Computed values

GGA-PBEsol run on Mg2PtAl (space group P63/mmc) finished: bulk modulus B = 96 GPa
GGA-PBEsol run on SrScS2 (space group R-3m) finished: bulk modulus B = 78 GPa
GGA-PBEsol run on CaNiCl6 (space group R-3) finished: bulk modulus B = 32 GPa
GGA-PBEsol run on Ti6IrBi (space group Pm-3) finished: bulk modulus B = 146 GPa
MACE-MPA-0 (machine-learned potential) run on Ga6N2P3Sb (space group Pm) finished: bulk modulus B = 68 GPa
rev-vdW-DF2 run on SiSSe (space group P2), at the lattice parameters of GeSSe (remark: doubtful: it relaxed to a cell whose proportions differ from the given one's by over 8%) finished: bulk modulus B = 23 GPa
SevenNet-l3i5 (machine-learned potential) run on Pd3Al7 (space group Im-3m) finished: bulk modulus B = 121 GPa
MACE-MPA-0 (machine-learned potential) run on Cs4CdZnGe2 (space group C2/m) finished: bulk modulus B = 11 GPa
r2SCAN meta-GGA run on AlCu11 (space group C2/m) finished: bulk modulus B = 159 GPa
MACE-MPA-0 (machine-learned potential) run on USn (space group R-3m) finished: bulk modulus B = 91 GPa
r2SCAN meta-GGA run on PdNi2InSb (space group P3m1) finished: bulk modulus B = 135 GPa
MACE-MPA-0 (machine-learned potential) run on LaPtPdIn (space group P63mc) finished: bulk modulus B = 73 GPa
GGA-PBEsol run on Ag2CuAl9 (space group C2/m) finished: bulk modulus B = 95 GPa
GGA-PBEsol run on V7Sn (space group I4/mmm) finished: bulk modulus B = 184 GPa
PET-OMat-S (machine-learned potential) run on Zr3As (space group I-4) finished: bulk modulus B = 114 GPa
PET-OMat-S (machine-learned potential) run on Sc4Sb2PSe (space group P4/mmm), at the lattice parameters of Sc4As2PSe finished: bulk modulus B = 116 GPa